[OFR2] cubic AlGaPdRu (F4̄3m, #216), Si_Ga, on 1 of 8 sublattice sites (remark: doubtful: it includes the strain energy of another functional's geometry): substitution energy = 0.30 eV
[HSE06 hybrid DFT] Cu2CdSnTe4 (I-42m), Mn substituting for Cd, 1 in 4 (remark: doubtful: it includes the strain energy of another functional's geometry): substitution energy = -0.24 eV
[MACE-MPA-0 (machine-learned potential)] Nb5Te4 (I4/m), Ni substituting for Nb (7-fold site), 1 in 15: substitution energy = 0.34 eV
[BEEF-vdW] hexagonal Rh₃W (P6₃/mmc, #194), Zn_Rh, on 1 of 18 sublattice sites: substitution energy = 0.51 eV
[r2SCAN+rVV10] AgInTe2 (I-42d), Fe substituting for In, 1 in 10: substitution energy = 1.35 eV
[PET-OMat-S (machine-learned potential)] orthorhombic CoFe₄B₂Si (Fmmm, #69), P_B, on 1 of 8 sublattice sites: substitution energy = 0.13 eV
[HSE06 hybrid DFT] cubic AlB₃N₄ (P4̄3m, #215), Ge_B, on 1 of 12 sublattice sites (remark: doubtful: it includes the strain energy of another functional's geometry): substitution energy = 5.60 eV
[r2SCAN meta-GGA] HfTaVSi6 (P2), Nb substituting for Ta, 1 in 4: substitution energy = -0.20 eV
[r2SCAN meta-GGA] 2H-NiBaO₃, Ti_Ni, on 1 of 6 sublattice sites: substitution energy = -6.57 eV
[r2SCAN meta-GGA] wurtzite ZnTe (P6₃mc, #186), Ge_Zn, on 1 of 18 sublattice sites: substitution energy = 2.01 eV
[DFT (PBEsol)] triclinic MoW₄Ge₅Si₅ (P1, #1), Bi_Ge (next to 2 Ge, 3 Si and 5 W), on 1 of 10 sublattice sites: substitution energy = 3.07 eV
[DFT (PBEsol)] modified spinel Zn₂SiO₄, Pb_Zn (site 3 of 3), on 1 of 8 sublattice sites: substitution energy = 2.42 eV